Calculated properties

When the gas-phase protolysis NiCp2 + CH3SH → Ni(CH3S)Cp + CpH is calculated with transition-state theory with Eckart tunneling on PW6B95-D3(BJ)//ωB97X-D3(BJ) (remark: the same calculation in ωB97M-V missed its lab check on rates), the log10 of the rate constant in cm³ molecule⁻¹ s⁻¹ (100 °C, high-pressure limit) is -24.1, the log10 of the rate constant in cm³ molecule⁻¹ s⁻¹ (200 °C, high-pressure limit) is -21.9, the log10 of the rate constant in cm³ molecule⁻¹ s⁻¹ (300 °C, high-pressure limit) is -20.4 and the log10 of the rate constant in cm³ molecule⁻¹ s⁻¹ (400 °C, high-pressure limit) is -19.4.
When the reaction [Y(NH₂OH)(H₂O)₇]³⁺ = [Y(NH₂O)(H₂O)₆]²⁺ + H₂O + H⁺ in water (ligand, in any protonation state: hydroxylamine) is calculated with ωB97M-V/C-PCM//B3LYP-D4 with no outer waters and a literature proton hydration energy (remark: the same calculation in ωB97M-V/SMD missed its lab check), the pKa at 25 °C is 0.2.
We ran G0W0@ωB97X-D3(BJ)//ωB97X-D3(BJ) on gaseous IrF(CO) (name: carbonylfluoroiridium) (remark: not checked against measurements) and found that its binding energy of occupied level 1 (counted from the highest, with levels of like energy grouped) is 10.1 eV, its binding energy of occupied level 2 (counted from the highest, with levels of like energy grouped) is 10.2 eV, its binding energy of occupied level 3 (counted from the highest, with levels of like energy grouped) is 10.7 eV, its binding energy of occupied level 4 (counted from the highest, with levels of like energy grouped) is 10.9 eV, its binding energy of occupied level 5 (counted from the highest, with levels of like energy grouped) is 11.4 eV and its binding energy of occupied level 6 (counted from the highest, with levels of like energy grouped) is 12.1 eV.
When an isolated Rh atom dissolved in a-SiOₓ of composition x = 1.5 (charge state 0, averaged over cells) is calculated with r²SCAN (remark: the glass is a bond-switching model), the net spin moment (at the transition state of migration) is 1 μB, the distance from Rh to its nearest atom (at the transition state of migration) is 2.27 Å and the strain energy of the glass (at the transition state of migration) is 1.40 eV.
We ran LAK on r2SCAN geometries on the O atom (of those within 4 Å) whose 1s level changes most at an O vacancy (charge 0) in amorphous In-Ga-Zn-O (In:Ga:Zn = 4:1:1) (remark: such values missed their lab check; a learned potential made the glass; some sites may ionize in a larger cell; some sites aren't minima in HSE06; some sites include a lasting rearrangement of the glass) and found that its size of the quadrupole coupling C_Q of ¹⁷O (mean over 25 sites) is 3.34 MHz, its size of the quadrupole coupling C_Q of ¹⁷O (lowest of 25 sites) is 0.99 MHz, its size of the quadrupole coupling C_Q of ¹⁷O (highest of 25 sites) is 5.57 MHz, its scatter (1σ) of the size of the quadrupole coupling C_Q of ¹⁷O (over 25 sites) is 1.32 MHz, its size of the quadrupole coupling C_Q of ¹⁷O (mean over the 4 sites where it's bonded to 2 In and 1 Ga) is 4.12 MHz and its size of the quadrupole coupling C_Q of ¹⁷O (mean over the 3 sites where it's bonded to 2 In and 1 Zn) is 4.80 MHz.
When an O atom (bonded to 1 In, 2 Ga and 1 Zn at 1.89 to 2.35 Å) in amorphous In-Ga-Zn-O (In:Ga:Zn = 1:2:1) (defect-free, melt-quenched sample 8) is calculated with HSE06 on r2SCAN geometries (remark: such values missed their lab check; a learned potential made the glass), the quadrupole coupling C_Q of ¹⁷O is 3.50 MHz.
When ZnTe (space group F-43m) doped with Sb to 1.1×10²¹ cm⁻³ (6.25% substitution of Te) (neutral dopants in a periodic supercell, lattice constants fixed at the undoped r2SCAN+rVV10 values, without SOC) is calculated with r²SCAN (remark: the same calculation in HSE06 missed its lab check), the calculated change in the band gap on doping (between the host-like band edges) is -0.112 eV.
We ran PBE0-D3(BJ)//ωB97X-D3(BJ) on gas-phase oxidative addition of Si₂H₆ at Rh(hfac)(CO)₂ to form Rh(SiH₃)₂(hfac)(CO)₂ (hfac: hexafluoroacetylacetonate) (remark: the same calculation in ωB97M-V missed its lab check on transition metals' reaction enthalpies) and found that its reaction enthalpy at 298 K is -40.8 kJ/mol.